DFT results

compound & system & theory & remark & infrared intensity (per cell, field normal to the surface) [km/mol] \\
\hline
α-cristobalite SiO2(101) with 4.9 single silanols per nm² & band of the antisymmetric Si-O stretch of O bonded to C and Si (mixed with the skeletal bend at Si bonded to C and three O; 2 modes per cell) at the reacting site after the step O-H* + Si(nPr)(OMe)3 → O-Si(nPr)(OMe)2* + MeOH, 1.6 nm² cell & DFT-PBEsol & not checked against measurements; the product may have lower forms & 8.5 \\